{"formula": "Y2MgTe3", "sg": "R-3c", "xc": "r2SCAN+rVV10", "average interband ε₂ between 800 and 2500 nm": 11}
{"formula": "Y₂PdTe₃", "sg": "Pnma, orthorhombic", "xc": "r2SCAN+rVV10", "electron DOS effective mass [m0]": 0.96, "effective conduction band density of states (300 K) [cm⁻³]": 2.4e+19, "E_CB2 − E_CB1 [eV]": 0.00, "hole mass [m0]": 0.53, "density-of-states mass m_d* for holes [m0]": 1.1, "valence-band effective DOS at 300 K [cm⁻³]": 3.1e+19}
{"formula": "TaNiB₂", "sg": "Pnma, orthorhombic", "xc": "r2SCAN", "ε_2^inter(0.5 eV)": 58, "ε_2^inter(0.75 eV)": 58, "ε_2^inter(1 eV)": 37, "ε_2^inter(1.25 eV)": 31, "ε_2^inter(1.5 eV)": 24, "ε_2^inter(2 eV)": 21}
{"formula": "Ba₂Sc₂Sb₂As", "sg": "I4/mmm, tetragonal", "xc": "r2SCAN+rVV10", "n(Sb 5p) per atom summed over filled states": 4.5, "centroid of the occupied Sb 5p PDOS (E_F = 0) [eV]": -2.67, "n(As 4s) per atom summed over filled states": 1.6, "centroid of the occupied As 4s PDOS (E_F = 0) [eV]": -11.58, "n(As 4p) per atom summed over filled states": 4.2, "centroid of the occupied As 4p PDOS (E_F = 0) [eV]": -3.63}
{"formula": "Rb5CoO2Se", "sg": "P4/mmm", "xc": "r2SCAN+rVV10 shifted to the HSE06 gap", "n_∞": 1.82, "ε_inf": 3.31, "refractive index at 589 nm": 2.03, "long-wavelength birefringence": 0.079, "birefringence Δn at 589 nm": 0.311, "direct optical absorption onset E_onset at 1 μm⁻¹ [eV]": 2.17}
{"formula": "KH2PO4", "sg": "P-1", "xc": "r2SCAN shifted to the HSE06 gap", "direct optical absorption onset E_onset at 1 μm⁻¹ [eV]": 8.39, "computed absorption edge offset above E_g [eV]": 1.27, "direct optical absorption onset E_onset at 10 μm⁻¹ [eV]": 9.07, "coefficient of direct absorption for 589 nm light [per μm]": 0.00, "ideal solar cell efficiency η (thickness L = 0.5 μm, direct absorption) [%]": 0.0}
{"formula": "LaSc₂Ag₂Sn₂", "sg": "R3̄m, rhombohedral", "xc": "r2SCAN", "average interband ε₂ between 800 and 2500 nm": 14}
{"formula": "W5Mo6Cr", "sg": "Immm", "xc": "r2SCAN", "ħω_p [eV]": 5.67, "Fermi velocity v_F (rms) [×10⁵ m/s]": 6.06, "ρ_0λ product [×10⁻¹⁶ Ω m²]": 10.0, "minimum plasma frequency [eV]": 5.56, "maximum Drude plasma frequency [eV]": 5.76, "resistivity–mean free path product along the best axis [×10⁻¹⁶ Ω m²]": 9.65}
{"formula": "CaBe₁₃", "sg": "Fm3̄c, cubic", "xc": "r2SCAN", "average net Bader charge per Ca atom [e]": 1.33, "average net Bader charge per Be atom [e]": -0.10}
{"formula": "Zr₂Ni₂Cu", "sg": "P4/mbm, tetragonal", "xc": "r2SCAN", "unscreened Drude plasma frequency ħω_p [eV]": 4.11, "minimum principal-axis bare plasma energy ħω_p,min [eV]": 3.78, "lowest plasmon excitation energy [eV]": 15.15, "quasi-static Q_LSPR (−ε_1/ε_2) at 633 nm": 0.06, "solar absorptance at zero transmittance [%]": 40, "T_vis of a 10 nm film [%]": 21}
{"formula": "Yb₂SiS₄", "sg": "P2₁/m, monoclinic", "xc": "r2SCAN", "average Bader volume per Yb atom [Å3]": 16.4, "average Bader volume per Si atom [Å3]": 5.4, "average Bader volume per S atom [Å3]": 28.2}
{"formula": "BaRu₂Xe₅F₂₂", "sg": "Fmmm, orthorhombic", "xc": "r2SCAN", "nearest-neighbour Ru–F distance [Å]": 1.86, "nearest-neighbour Xe–F distance [Å]": 2.01, "nearest-neighbour Ba–F distance [Å]": 2.75}
{"formula": "NaZnSbS3", "sg": "P21/m", "xc": "r2SCAN + SOC", "spin splitting of the valence band [meV]": 0.00, "α (VB spin splitting) [eV Å]": 0.00, "energy separation of the spin-split conduction bands [meV]": 0.00, "k-linear conduction-band spin-splitting coefficient [eV Å]": 0.00}
{"formula": "NiPd₃Se₈", "sg": "C2/m, monoclinic", "xc": "r2SCAN+rVV10", "elastic modulus c44 [GPa]": 48.6, "elastic modulus c55 [GPa]": 18.8, "elastic modulus c66 [GPa]": 18.4, "elastic modulus c15 [GPa]": -0.2, "elastic modulus c25 [GPa]": -12.8, "elastic modulus c35 [GPa]": 12.4}
{"formula": "V₂MnIr", "sg": "F4̄3m, cubic", "xc": "r2SCAN", "shear modulus [GPa]": 108, "elastic modulus (E) [GPa]": 274, "Poisson ratio": 0.27, "calculated density [g/cm^3]": 10.6, "K [GPa]": 195, "universal elastic anisotropy index": 0.08}
{"formula": "BaCuAuP", "sg": "P4/nmm, tetragonal", "xc": "r2SCAN", "electronic density of states N(E_F) with SO coupling [per eV per atom]": 0.45}
{"formula": "Ba₄ScU₃O₁₂", "sg": "C2/m, monoclinic", "xc": "r2SCAN+U", "V/N [Å^3/atom]": 16.4}
{"formula": "Ag₂ReBr₆", "sg": "R3̄, rhombohedral", "xc": "r2SCAN+rVV10 shifted to the HSE06 gap", "computed absorption edge offset above E_g [eV]": 0.08, "direct optical absorption onset E_onset at 10 μm⁻¹ [eV]": 2.59, "coefficient of direct absorption for 589 nm light [per μm]": 0.00, "ideal solar cell efficiency η (thickness L = 0.5 μm, direct absorption) [%]": 13.7}
{"formula": "Ni4ZnGa", "sg": "C2/m", "xc": "r2SCAN", "ε_2^inter(0.5 eV)": 55, "ε_2^inter(0.75 eV)": 40, "ε_2^inter(1 eV)": 34, "ε_2^inter(1.25 eV)": 26, "ε_2^inter(1.5 eV)": 20, "ε_2^inter(2 eV)": 13}
{"formula": "NbIr3Al2", "sg": "P4/mmm", "xc": "r2SCAN", "n(Nb 4d) per atom summed over filled states": 4.1, "centroid of the occupied Nb 4d PDOS (E_F = 0) [eV]": -2.67, "n(Ir 5d) per atom summed over filled states": 8.1, "centroid of the occupied Ir 5d PDOS (E_F = 0) [eV]": -3.35, "n(Al 3p) per atom summed over filled states": 2.2, "centroid of the occupied Al 3p PDOS (E_F = 0) [eV]": -4.91}
{"formula": "Zr₃NiIr₂ZnIn₂", "sg": "Amm2, orthorhombic", "xc": "r2SCAN", "electronic density of states N(E_F) with SO coupling [per eV per atom]": 0.65}
{"formula": "Ag₂CdSiTeS₃", "sg": "Cm, monoclinic", "xc": "GW (G₀W₀@r2SCAN)", "computed minimum vertical gap between the valence and conduction bands [eV]": 1.86, "quasiparticle residue at the top of the valence band": 0.77, "quasiparticle weight at the conduction band minimum": 0.80, "computed E_g^SOC [eV]": 1.66, "computed E_g^dir (with SOC) [eV]": 1.83}
{"formula": "SrCu2Zn", "sg": "R-3m", "xc": "r2SCAN", "lightness (L*)": 85, "a*": 3, "CIELAB b*": 9, "metric chroma C*_ab": 9}
{"formula": "Li₂CeMoF₈", "sg": "P1̄, triclinic", "xc": "r2SCAN+U", "average Bader volume per Li atom [Å3]": 3.1, "average Bader volume per Ce atom [Å3]": 18.1, "average Bader volume per Mo atom [Å3]": 12.7, "average Bader volume per F atom [Å3]": 14.4}
{"formula": "Sc₅Co₄Al", "sg": "P4/mmm, tetragonal", "xc": "r2SCAN", "n(Sc 3d) per atom summed over filled states": 2.0, "centroid of the occupied Sc 3d PDOS (E_F = 0) [eV]": -1.70, "n(Co 3d) per atom summed over filled states": 7.9, "centroid of the occupied Co 3d PDOS (E_F = 0) [eV]": -1.73, "n(Al 3p) per atom summed over filled states": 2.5, "centroid of the occupied Al 3p PDOS (E_F = 0) [eV]": -2.39}
{"formula": "MnSbS₂Br", "sg": "C2/m, monoclinic", "xc": "r2SCAN+rVV10", "bulk-to-shear modulus ratio": 1.56, "longitudinal wave velocity [km s⁻¹]": 4.09, "speed of sound (transverse waves) [km s⁻¹]": 2.40, "average elastic wave velocity v_m [km s⁻¹]": 2.66, "Debye characteristic temperature [K]": 279, "κ_L,min [W/(m K)]": 0.61}
{"formula": "Ca₂RuAl₃", "sg": "R3̄m, rhombohedral", "xc": "r2SCAN", "net magnetic moment μ [μ_B/atom]": 0.08}
{"formula": "Sr3Mn2ScO9", "sg": "P-3m1", "xc": "r2SCAN+U", "average Bader volume per Sr atom [Å3]": 15.5, "average Bader volume per Mn atom [Å3]": 6.5, "average Bader volume per Sc atom [Å3]": 7.8, "average Bader volume per O atom [Å3]": 12.2}
{"formula": "Sc₂RhCuAl₄", "sg": "Amm2, orthorhombic", "xc": "r2SCAN", "Rh-site V_zz [×10²¹ V/m²]": 3.43, "EFG asymmetry parameter η at the Rh site": 0.09, "Cu-site V_zz [×10²¹ V/m²]": 3.13, "EFG asymmetry parameter η at the Cu site": 0.25, "Cu NQCC (absolute value) [MHz]": 16.6, "highest nuclear quadrupole resonance frequency of copper [MHz]": 8.41}
{"formula": "SrNi₁₂B₆", "sg": "R3̄m, rhombohedral", "xc": "r2SCAN", "real part ε_1 of the complex permittivity for 633 nm light": -6.0, "ε″(633 nm)": 19}
{"formula": "Pd₁₄CuIn", "sg": "Amm2, orthorhombic", "xc": "r2SCAN", "Pd 4d PDOS at E_F (states/eV/Pd atom)": 1.13, "Cu 3d PDOS at E_F (states/eV/Cu atom)": 0.15, "In 5s PDOS at E_F (states/eV/In atom)": 0.098, "In 5p PDOS at E_F (states/eV/In atom)": 0.19}
{"formula": "Sr₂PuHfO₆", "sg": "C2/m, monoclinic", "xc": "r2SCAN", "ΔE_f [eV per atom]": -3.47}